Computed values

With DFT-r2SCAN, we obtain for monoclinic Th$_{3}$ScP$_{2}$O$_{3}$N [P2$_{1}$/m] a V/N of 17.9 Å³/atom.
Calculations on tetragonal NiFe$_{2}$MgSc$_{4}$ [I4/mmm] with DFT-r2SCAN yield a V/N of 17.9 Å³/atom.
Calculations on Mn2AlGe [P4/mmm] with DFT-r2SCAN yield a V/N of 13.8 Å³/atom.
With r²SCAN+U, we obtain for tetragonal MnCs$_{2}$F$_{5}$ [P4/mmm] a V/N of 21.7 Å³/atom.
With r²SCAN+rVV10, we obtain for monoclinic Si$_{2}$Bi$_{2}$Se [P2$_{1}$/m] a V/N of 27.5 Å³/atom.
Calculations on monoclinic TiAlS$_{3}$ [Cm] with r²SCAN+rVV10 yield a V/N of 18.0 Å³/atom.
Calculations on tetragonal Fe$_{8}$Nb$_{3}$Zr [P-4m2] with DFT-PBEsol yield a V/N of 12.7 Å³/atom.
With r²SCAN+rVV10, we obtain for triclinic Bi$_{4}$O$_{5}$S [P-1] a V/N of 18.3 Å³/atom.